DFT results

C5H5Br2N (space group No. 29) by r2SCAN+rVV10 => mean C Bader volume 10.4 Å3, mean H Bader volume 5.3 Å3, mean N Bader volume 12.7 Å3, mean Br Bader volume 38.3 Å3
TaCoAu (space group No. 107) by DFT (r2SCAN) => L* value 79, color coordinate a* 0.00, b* (CIELAB color) -1, C* 1
SrInBi4 (space group No. 63) by r2SCAN+rVV10 => hyperbolic window width 0.00 eV, average interband contribution to Im(ε) in the 800–2500 nm range 57
Ni7IrPt4 (space group No. 164) by r2SCAN+SOC => magnetic anisotropy constant K 1.68 MJ/m³, magnetic anisotropy energy (MAE) 0.23 meV per magnetic atom
Cr2TeO6 (space group No. 136) by r2SCAN+U => per-atom electron population of the occupied Cr(3d) states 4.0, occupied Cr 3d band centre relative to the VBM -2.31 eV, per-atom electron population of the occupied Te(5s) states 0.7, occupied Te 5s band centre relative to the VBM -10.61 eV, per-atom electron population of the occupied Te(5p) states 1.2, occupied Te 5p band centre relative to the VBM -6.59 eV
Hf2TaFe (space group P4/mmm) by DFT (r2SCAN) => mean Hf Bader volume 15.2 Å3, mean Ta Bader volume 23.4 Å3, mean Fe Bader volume 17.5 Å3
KCuF5 (space group No. 71) by r2SCAN shifted to the HSE06 gap => n_a(589 nm) 3.90, refractive index n along [010] at λ = 589 nm 1.95, refractive index n_c at 589 nm 1.95
Cs2NiO2 (space group No. 139) by r2SCAN+U+rVV10 shifted to the HSE06 gap => refractive index extrapolated to infinite wavelength 1.79, optical permittivity ε_opt 3.19, n(589 nm) 1.83, birefringence in the long-wavelength limit 0.228, 589 nm birefringence 0.271, V-number 23
BaSrZn2F8 (space group No. 82) by DFT (r2SCAN) => bulk-to-shear modulus ratio 3.52, speed of sound (longitudinal) 4.32 km/s, transverse sound velocity 1.96 km/s, v_m 2.21 km/s, T_D 264 K, minimal lattice thermal conductivity (k_min) 0.74 W/m·K
LiGdPtSn (space group No. 216) by DFT (r2SCAN) => G-modulus 52.1 GPa, E 133 GPa, Poisson coefficient 0.28, mass density 10.4 g/cm^3, hydrostatic bulk modulus 99.6 GPa, elastic anisotropy (universal index) 0.37
Cs3In2F9 (space group No. 164) by r2SCAN+SOC => spin splitting of the valence band 0.00 meV, k-linear spin-splitting coefficient of the valence band 0.00 eV Å, conduction-band spin splitting Δ_c 0.00 meV, spin-splitting strength α in the conduction band 0.00 eV Å
K2LiMnCl6 (space group No. 164) by r2SCAN+U+rVV10 => mean Bader charge on potassium atoms 0.89 e, mean Bader charge on lithium atoms 0.90 e, mean Bader charge on manganese atoms 1.56 e, mean Bader charge on chlorine atoms -0.71 e
Cu2Au2Zn3 (space group No. 166) by DFT (r2SCAN) => reflectance dip wavelength 460 nm, reflectance at the local minimum of the reflection spectrum 50 %
RbVOF4 (space group No. 14) by r2SCAN+SOC => spin splitting of the valence band 0.00 meV, k-linear spin-splitting coefficient of the valence band 0.00 eV Å, conduction-band spin splitting Δ_c 0.00 meV, spin-splitting strength α in the conduction band 0.00 eV Å
HfTa2Ru3 (space group Cmmm) by DFT (r2SCAN) => J_s 0.11 T, spin polarisation at the Fermi level 62 %
HoOs2Si2 (space group No. 139) by DFT (r2SCAN) => mean Ho Bader volume 15.2 Å3, mean Os Bader volume 21.7 Å3, mean Si Bader volume 12.0 Å3